Within BEEF-vdW, Sn2Cd3S2Te3 (R-3m) (remark: doubtful: the cell's symmetry or starting geometry may have kept it from a lower structure) is found to have a volume of 27.9 Å³/atom.